DFT results

| crystal | space group | functional | ρ_calc [g cm⁻³] | formation energy ΔE_cp relative to the most competing phases [meV atom⁻¹] | atomization energy per atom [eV/atom] |
|---|---|---|---|---|---|
| K2VF6 | I4/mmm | DFT (r2SCAN) | 2.95 | 20 | 4.51 |